DFT results

Within HSE, CaGa₂As₂ (calcium gallium arsenide) [P6₃/mmc] is found to have a theoretical bandgap of 0.5 eV.
Within r²SCAN, Li₅PS₄F₂ [Amm2] is found to have a Li–F nearest-neighbor distance of 1.94 Å and a P–S nearest-neighbor distance of 2.04 Å.
Within r²SCAN, the Ca-Sc-Ni-Ga compound CaScNi₂Ga [Imm2] is found to have a Ca 3d partial density of states at the Fermi level per eV per Ca atom of 0.35, a Sc 3d partial density of states at the Fermi level per eV per Sc atom of 0.84, a Ni 3d partial density of states at the Fermi level per eV per Ni atom of 0.58, a Ga 4s partial density of states at the Fermi level per eV per Ga atom of 0.028 and a Ga 4p partial density of states at the Fermi level per eV per Ga atom of 0.93.
Within r2SCAN+U, MgFe₄(PO₄)₄ [P-1] is found to have an elastic modulus c45 of -12.8 GPa, an elastic modulus c46 of -3.7 GPa and an elastic modulus c56 of 1.8 GPa.
La₂HgS₄ (lanthanum mercury sulfide) [C2/m] was studied in r2SCAN+rVV10, where its V/N equals 28 Å³ per atom.
Within r²SCAN, NbRhGa [P-6m2] is found to have an electric field gradient Vzz at Ga of 12.3 ×10²¹ V/m², a Ga-site field-gradient asymmetry parameter of 0.00, a magnitude of the Ga quadrupole coupling constant of 50.8 MHz and a frequency of the uppermost Ga NQR line of 25.4 MHz.
Within HSE, C₁₈H₁₈FNO [P-1] is found to have a theoretical bandgap of 4.1 eV.
The 119Sn Mössbauer spectrum of Yb-Ir-Sn compound YbIrSn [P-62m] was studied in r²SCAN, where its isomer shift (IS) at the Sn site relative to CaSnO₃ or SnO₂ equals 1.68 mm/s, its Sn quadrupole splitting equals 0.13 mm/s, its electric field gradient Vzz at Sn equals -1.49 ×10²¹ V/m² and its Sn-site field-gradient asymmetry parameter equals 0.56.